Calculated properties

DFT (PBEsol) run on Ba3SrSn4O12 (Pmm2) finished: alloy formation enthalpy from the Imma parent compounds SrSnO3 and BaSnO3 = 8.409 meV atom⁻¹